Crystal  Case  Functional  Remark  Result
polar orthorhombic (Pca21) Hf0.25Zr0.75O2 with Sc on 6.25% of the cation sites and compensating vacancies on 1.56% of the O sites  stress-free, one quasi-random Zr23Hf7Sc2O63 cell, uniform polarization reversal with oxygen crossing the cation planes, through Pbcm  DFT-PBEsol  not checked against measurements  polarisation switching barrier 141.5 meV per formula unit; energy of the switched state referenced to the as-built state, dopants staying on the same sites 1.5 meV per formula unit; c-axis spontaneous polarization, half the polarization change on switching 66.3 μC/cm2
diamond cubic silicon  complex of substitutional zinc and a carbon interstitial defect, M_tot = 1 μ_B at q = -1, M_tot = 0 μ_B at q = -2, metastable state at q = -1  HSE06 + one-dimensional multiphonon theory  the same atoms are lower as another defect; such values missed their lab check badly, and real capture can be far faster  electron capture cross section by direct multiphonon emission at room temperature for the defect in charge state -1 1.7e-16 cm²; electron capture cross section by direct multiphonon emission at 150 K for the defect in charge state -1 7e-17 cm²; electron capture cross section by direct multiphonon emission at 450 K for the defect in charge state -1 2.2e-16 cm²; C_n (300 K, direct multiphonon capture, defect charge q = -1 before capture) 3.4e-09 cm³/s; apparent activation energy for thermally activated electron capture, from σ_n(T) near 300 K, capture at charge -1 0.02 eV
hydroxylated α-Al2O3(0001), with 15.3 bridging OH per nm²  band of the O-H stretch of OH bonded to two Al (2 modes per cell) at the reacting site before the step O-H* + (O)2HfCl2* → (O)3HfCl* + HCl (earlier: HfCl4 binds at O-H and loses Cl as HCl, then the grafted group loses Cl as HCl to another O-H), 1.4 nm² cell  r2SCAN+rVV10  such values missed their lab check in r2SCAN+rVV10  harmonic wavenumber of the lowest mode in the band 3778 cm^-1; highest harmonic frequency in the band 3806 cm^-1
silicon nitride wet-etch step in which aqueous HF with H3PO4 breaks the Si-N bond of the model cluster Si(NH2)F2-NHSiH3  associative mechanism, 3 additional explicit waters, preformed etchant complex at 1 mol/L  LC-ωPBE-D3(BJ)/SMD//B3LYP-D4  this method missed its lab check  free energy of the pre-reaction complex with respect to the isolated reactants at 25 °C 32.3 kJ mol⁻¹; G_rel of the 1st intermediate (adduct, T = 25 °C, referenced to separated reactants) -41.3 kJ mol⁻¹; Gibbs energy at 25 °C of the 2nd TS (Si–F bond formation, 2 hydrogen transfers) minus that of the separated reactants 0.2 kJ mol⁻¹; Gibbs free energy of the second intermediate (adduct) relative to the separated reactants at 25 °C -35.4 kJ mol⁻¹; G_rel of the 3rd TS (2 H transfers, T = 25 °C, separated reactants as reference) -34.2 kJ mol⁻¹; relative Gibbs energy of intermediate 3 (adduct, 25 °C, separated reactants = 0) -105.8 kJ mol⁻¹